Calculated properties

- Ru (P63/mmc), jump of one solute Sn atom into a neighboring Ru vacancy, 2.7 Å jump with fractional vector 1, 1, 0: PBEsol + a wind-force scattering model (remark: the same calculation in r2SCAN missed its lab check; its sign is often wrong in transition metals) wind effective charge–resistivity product K for current along the hop direction (negative if the atom is pushed with the electrons) 82 μΩ·cm